Task: estimate the DFT-r2SCAN result for intermetallic Pd10ZnIn (C2/m).
Answer: ⟨d⟩ from the In site to its 12 NNs 2.799 Å

Task: estimate the DFT-r2SCAN result for intermetallic Mg2CoZn2In (C2/m).
Answer: ⟨d⟩ from the In site to its 12 NNs 2.838 Å